2H-MoSe2 (space group P63/mmc) doped with 2.0×10²¹ cm⁻³ oxygen occupying 6.25% of the selenium sites, bulk layered crystal, periodic array of neutral dopants, at the undoped r2SCAN+rVV10 lattice, no spin-orbit coupling | r2SCAN on r2SCAN+rVV10 geometries (remark: not checked against measurements) | doping-induced shift of the lowest sublevel of the split valence band edge -0.627 eV | Bloch spectral weight of the lowest level of the split VBM 11 % | doping-induced shift of the second-lowest VBM-derived level 0.167 eV | spectral weight carried by the second-lowest component of the split valence band maximum 82 %
3C-SiC (space group F-43m) doped with 3.0×10²¹ cm⁻³ O occupying 6.25% of the Si sites, periodic array of neutral dopants, at the undoped r2SCAN lattice, site symmetry mm2, no spin-orbit coupling | TASK on r2SCAN geometries (remark: not checked against measurements) | energy of the lowest majority-spin VBM-derived level relative to the undoped VBM -0.280 eV | spectral weight, lowest split VBM level (majority spin) 29 % | shift due to doping of the second-lowest majority-spin level arising from the splitting of the valence band maximum (VBM) 0.004 eV | majority-spin spectral weight of the second-lowest level of the split valence band edge 30 % | ΔE of the third-lowest VBM-derived level on doping, majority spin 0.079 eV | majority-spin weight of the third-lowest level split from the VBM 15 %
SiGe (F-43m) with Zn on 3.12% of the Si sites (7.3×10²⁰ cm⁻³), ordered alloy, periodic array of neutral dopants, at the undoped r2SCAN lattice, no spin-orbit coupling | r2SCAN (remark: not checked against measurements) | doping-induced shift of the lowest sublevel of the split valence band edge -0.644 eV | Bloch spectral weight of the lowest level of the split VBM 15 % | doping-induced shift of the second-lowest VBM-derived level 0.258 eV | spectral weight carried by the second-lowest component of the split valence band maximum 83 %
MgZnO2 (Pmc2₁) with Mo replacing 3.12% of the Zn atoms, a dopant density of 6.6×10²⁰ cm⁻³, ordered alloy, periodic array of neutral dopants, at the undoped r2SCAN lattice, site symmetry 1, no spin-orbit coupling | r2SCAN (remark: not checked against measurements; another form is close in energy, and other methods may prefer it) | energy of the lowest majority-spin VBM-derived level relative to the undoped VBM -0.090 eV | spectral weight, lowest split VBM level (majority spin) 34 % | shift due to doping of the second-lowest majority-spin level arising from the splitting of the valence band maximum (VBM) 0.039 eV | majority-spin spectral weight of the second-lowest level of the split valence band edge 55 %
1.4×10²¹ cm⁻³ Cd-doped GaAlAs2 (P-4m2 host, Al-site dopant fraction 12.5%), ordered alloy, periodic array of neutral dopants, at the undoped r2SCAN lattice, no spin-orbit coupling | TASK on r2SCAN geometries (remark: not checked against measurements) | doping-induced shift of the lowest sublevel of the split valence band edge -0.734 eV | Bloch spectral weight of the lowest level of the split VBM 10 % | doping-induced shift of the second-lowest VBM-derived level 0.216 eV | spectral weight carried by the second-lowest component of the split valence band maximum 86 %
ZnSe (F-43m) with As on 1.56% of the Se sites (3.4×10²⁰ cm⁻³), periodic array of neutral dopants, at the undoped r2SCAN lattice, no spin-orbit coupling | LAK on r2SCAN geometries (remark: not checked against measurements; its carriers are neither clearly free nor bound; the valence band edge is ill-defined) | doping-induced shift of the lowest level of the split valence band edge (minority spin) -0.147 eV | spectral weight of the lowest-energy component of the split valence band maximum in the minority-spin channel 41 % | doping-induced shift of the second-lowest level of the split valence band edge (minority spin) 0.191 eV | spectral weight of the second-lowest VBM-derived level (minority spin) 58 %
tungsten-doped cubic SrTiO3 (space group Pm-3m), 3.7% Ti-site substitution, 6.2×10²⁰ cm⁻³, periodic array of neutral dopants, at the undoped r2SCAN lattice, no spin-orbit coupling | TASK on r2SCAN geometries (remark: not checked against measurements) | doping-induced shift of the lowest sublevel of the split valence band edge -0.208 eV | Bloch spectral weight of the lowest level of the split VBM 17 % | doping-induced shift of the second-lowest VBM-derived level -0.049 eV | spectral weight carried by the second-lowest component of the split valence band maximum 82 %
2H-MoS2 (space group P63/mmc) with N replacing 2.08% of the S atoms (7.7×10²⁰ cm⁻³), bulk layered crystal, periodic array of neutral dopants, at the undoped r2SCAN+rVV10 lattice, no spin-orbit coupling | r2SCAN on r2SCAN+rVV10 geometries (remark: not checked against measurements) | doping-induced shift of the lowest sublevel of the split valence band edge -0.606 eV | Bloch spectral weight of the lowest level of the split VBM 16 % | doping-induced shift of the second-lowest VBM-derived level 0.162 eV | spectral weight carried by the second-lowest component of the split valence band maximum 80 %